Computed values

Q: What does r²SCAN+rVV10 give for a surface O atom (bonded to 3 In, and to Hf of the adsorbate; 0.6 Å below the adsorbate-free surface's top heavy atom) beside the adsorbed product of the step O-H* + Hf(NEtMe)4 → O-Hf(NEtMe)3* + HNEtMe on hydroxylated bixbyite In2O3(111), with 3.4 bridging OH per nm² (coverage 0.56 per nm²) (remark: the product may have lower forms)?
A: The shortest O-In bond distance is 2.10 Å, the longest O–In bond length is 2.33 Å and the surface–adsorbate O–Hf bond length is 2.24 Å.